Q: What does MACE-MPA-0 (machine-learned potential) give for Sn₂BiNbO₆ (P4/mmm)?
A: The lowest optical phonon frequency at Γ (imaginary shown as negative) is -220.8 cm^-1.

Task: estimate the WC result for 2H-carborundum (P6₃mc) (ε_[0001] = -0.5%, uniaxial).
Answer: lowest optical phonon frequency at Γ (imaginary shown as negative) 253.7 cm^-1

Q: What does SevenNet-l3i5 (machine-learned potential) give for Ca₂SnTiO₆ (Pmm2)?
A: The lowest optical phonon frequency at Γ (imaginary shown as negative) is 43.55 cm^-1.

Q: What does PBEsol give for hcp elemental magnesium (ε_[11-20] = +1.5%, uniaxial)?
A: The lowest optical phonon frequency at Γ (imaginary shown as negative) is 124.5 cm^-1.

Q: What does PET-MAD-S 1.6 (machine-learned potential) give for HfZrC₂ (R-3m) (biaxially strained by -2% in the (0001) plane)?
A: The lowest optical phonon frequency at Γ (imaginary shown as negative) is 142.0 cm^-1.

Q: What does PET-OMat-S (machine-learned potential) give for Fe₇Co₆Ni (P2/m)?
A: The lowest optical phonon frequency at Γ (imaginary shown as negative) is 84.76 cm^-1.

Q: What does PBEsol give for HfTiSiGe (Pmmm)?
A: The lowest optical phonon frequency at Γ (imaginary shown as negative) is 48.09 cm^-1.

Task: estimate the PBEsol result for Rb₂PdF₆ (Fm-3m) (biaxially strained by -1% in the (001) plane).
Answer: lowest optical phonon frequency at Γ (imaginary shown as negative) 56.66 cm^-1, mean high-frequency relative permittivity 2.358, zero-frequency electronic refractive index (directional average) 1.536 and refractive index difference ne − no 0.000